| Crystal | Case | Functional | Remark | Result |
|---|---|---|---|---|
| beta-silicon nitride | carbon–germanium complex (C_{N}–Ge_{Si}), charge 0, spin 1/2, on the N site with 3 Si at a mean 1.73 Å, about Cs symmetry, nucleus: N with 3 Si at 1.74 to 1.75 Å, 2.84 Å from the atom with the most spin, mean of 2 alike | r2SCAN on HSE06 geometries | in a test radical the isotropic part was over 25% off the all-electron value | isotropic ¹⁴N hyperfine coupling a 9.08 MHz; axial ¹⁴N hyperfine coupling b (A∥ = a + 2b) 3.81 MHz |
| gallium nitride | antisite nitrogen on the gallium sublattice, charge +1, spin 1/2, about C3v symmetry, nucleus: N with 3 N at 1.45 Å, part of the defect and with the most spin | PBEsol on HSE06 geometries | - | isotropic ¹⁴N hyperfine coupling a 89.3 MHz; axial ¹⁴N hyperfine coupling b (A∥ = a + 2b) 23.7 MHz; quadrupole coupling eQVzz/h of ¹⁴N -5.39 MHz; net spin on the atom (in its Voronoi cell) 0.384 electrons |